DFT results

At the RPBE level, Zn substituting for Sc at the Σ5 (210)[001] symmetric tilt grain boundary in L12 Al₃Sc (solute coverage 0.89 atoms/nm²) (remark: not checked against measurements) shows an E_seg at the most stable site vs. the same site type in bulk Al₃Sc (negative if bound) of -0.74 eV.